Simulation summary

KSrLaCl6 (P-31c)
functional: HSE06 hybrid DFT
computed E$_{gap}$: 6.56 eV

C18H12N6NiS4 (P-1)
functional: r2SCAN+rVV10
computed E$_{gap}$: 1.19 eV

silver copper palladium oxide (Ag$_{4}$CuPd$_{3}$O$_{8}$) (C2/m)
functional: r2SCAN meta-GGA
computed E$_{gap}$: 0.00 eV

CaTi$_{3}$O(PO$_{4}$)$_{3}$ (P2$_{1}$/m)
functional: HSE06 hybrid DFT
computed E$_{gap}$: 2.25 eV

potassium lithium manganese phosphide (K$_{2}$LiMnP$_{2}$) (Ibam)
functional: HSE06 hybrid DFT
computed E$_{gap}$: 0.00 eV

Ti5Rh4Pt (P4/mmm)
functional: r2SCAN meta-GGA
computed E$_{gap}$: 0.00 eV

thallium calcium fluoride (Tl$_{2}$CaF$_{4}$) (I4/mmm)
functional: HSE06 hybrid DFT
computed E$_{gap}$: 5.02 eV

barium silver uranium sulfide (Ba$_{3}$AgUS$_{6}$) (R$\bar{3}$c)
functional: HSE06 hybrid DFT
computed E$_{gap}$: 2.36 eV

barium magnesium manganese telluride (BaMgMnTe$_{3}$) (Cmcm)
functional: HSE06 hybrid DFT
computed E$_{gap}$: 2.03 eV

rubidium thallium neptunium oxide (Rb$_{2}$Tl$_{3}$NpO$_{6}$) (C2/m)
functional: HSE06 hybrid DFT
computed E$_{gap}$: 2.25 eV

SnBiAsS (Pmm2)
functional: HSE06 hybrid DFT
computed E$_{gap}$: 0.00 eV

gallium aluminum phosphide (GaAl$_{2}$P$_{3}$) (Cc)
functional: HSE06 hybrid DFT
computed E$_{gap}$: 2.29 eV

thallium lanthanum neptunium sulfide (Tl$_{3}$LaNp$_{2}$S$_{6}$) (C2/m)
functional: HSE06 hybrid DFT
computed E$_{gap}$: 2.23 eV

barium cerium copper telluride (BaCeCuTe$_{3}$) (Cmcm)
functional: r2SCAN+rVV10
computed E$_{gap}$: 0.55 eV

Rb2NpI2Cl4 (C2/m)
functional: HSE06 hybrid DFT
computed E$_{gap}$: 2.93 eV

ZnGa2Te4 (P-42m)
functional: HSE06 hybrid DFT
computed E$_{gap}$: 1.41 eV
measured: ZnGa2Te4 (defect chalcopyrite, I-4): band gap 1.35 eV (298 K)

strontium bismuth indium oxide (SrBiIn$_{2}$O$_{6}$) (R3)
functional: HSE06 hybrid DFT
computed E$_{gap}$: 0.95 eV

wurtzite boron phosphide (P6$_{3}$mc)
functional: HSE06 hybrid DFT
computed E$_{gap}$: 1.70 eV
measured: BP (zincblende, F-43m): band gap 2.1 eV (300 K)

sodium indium tin fluoride (NaInSnF$_{6}$) (P4$_{2}$nm)
functional: HSE06 hybrid DFT
computed E$_{gap}$: 4.83 eV

cesium rubidium thallium bromide (Cs$_{2}$Rb$_{3}$TlBr$_{6}$) (C2/m)
functional: r2SCAN+rVV10
computed E$_{gap}$: 4.22 eV

Sr2ZnSbAs (Cmc21)
functional: HSE06 hybrid DFT
computed E$_{gap}$: 0.70 eV

Y$_{4}$SiN$_{3}$ (P6$_{3}$/mmc)
functional: HSE06 hybrid DFT
computed E$_{gap}$: 0.00 eV

TaMnRuGe (F-43m)
functional: HSE06 hybrid DFT
computed E$_{gap}$: 0.63 eV

Ni$_{2}$O(PO$_{4}$) (I4$_{1}$/amd)
functional: r2SCAN+U
computed E$_{gap}$: 0.00 eV